DFT results

With ωB97M-V/SMD//B3LYP-D4, we obtain for Ga–O bond cleavage in GaCl$_2$(H$_2$O)-OGa(OH)$_2$(H$_2$O) (a cluster model of Ga$_2$O$_3$) by H$_2$O$_2$ in aqueous solution with the reagent's O–O bond left intact (3 extra explicit H2O, [etchant] = 1 M, incoming ligand coordinates to the metal first) (remark: this method missed its lab check; the metal has fewer neighbors than in many solids, so may react far more easily than its film; the metal may hold too few waters; ωB97M-V's barriers on metals are below measured ones; forms with a further bridge, which can be much lower, were left out) a gas-phase ΔE$_{el}$ part of the activation Gibbs energy at 25 °C of 68.4 kJ/mol, a continuum solvation contribution to the Gibbs energy of activation at 25 °C of -49.3 kJ/mol, a zero-point vibrational energy (ZPVE) contribution to the Gibbs energy of activation at 25 °C of 6.2 kJ/mol, a thermal enthalpy part of the Gibbs energy barrier at 25 °C of -3.2 kJ/mol and an entropy correction (-TΔS) to the Gibbs activation energy at 25 °C of 8.8 kJ/mol.

Calculations on the oxidation of the Ge–Si bond in GeH(SiH$_3$)$_2$-SiH$_3$ (a cluster model of SiGe) by aqueous H$_2$O$_2$ in the presence of NH$_3$ (1 mol dm⁻³ preassociated etchant, 3 further water molecules treated explicitly, oxidation in more than one elementary step) with ωB97M-V/SMD//B3LYP-D4 (remark: this method missed its lab check; ωB97M-V's barriers for Ge and SiGe are far above those from measured etch rates) yield a gas-phase ΔE$_{el}$ part of the activation Gibbs energy at 25 °C of 71.6 kJ/mol, a continuum solvation contribution to the Gibbs energy of activation at 25 °C of -57.0 kJ/mol, a zero-point vibrational energy (ZPVE) contribution to the Gibbs energy of activation at 25 °C of 7.4 kJ/mol, a thermal enthalpy part of the Gibbs energy barrier at 25 °C of -0.2 kJ/mol and an entropy correction (-TΔS) to the Gibbs activation energy at 25 °C of 55.9 kJ/mol.

With ωB97M-V/SMD//B3LYP-D4, we obtain for F⁻-induced Y–O bond scission in the Y$_2$O$_3$ model cluster YF$_2$(H$_2$O)-OY(OH)$_2$(H$_2$O) in water (3 extra explicit H2O, [etchant] = 1 M, incoming ligand coordinates to the metal first) (remark: this method missed its lab check; the metal has fewer neighbors than in many solids, so may react far more easily than its film; the metal may hold too few waters; ωB97M-V's barriers on metals are below measured ones; forms with a further bridge, which can be much lower, were left out) a gas-phase ΔE$_{el}$ part of the activation Gibbs energy at 25 °C of 54.2 kJ/mol, a continuum solvation contribution to the Gibbs energy of activation at 25 °C of 10.2 kJ/mol, a zero-point vibrational energy (ZPVE) contribution to the Gibbs energy of activation at 25 °C of -20.5 kJ/mol, a thermal enthalpy part of the Gibbs energy barrier at 25 °C of -2.4 kJ/mol and an entropy correction (-TΔS) to the Gibbs activation energy at 25 °C of 3.9 kJ/mol.